compound; functional; remark; activation enthalpy at 298 K (from separated reactants, singlet path) [kJ/mol]
gas-phase silyl group transfer between Ga(C2H5)3 and SiH4 producing Ga(C2H5)2(SiH3) and C2H6; ωB97M-V//ωB97X-D3(BJ); not checked against measurements; 136.7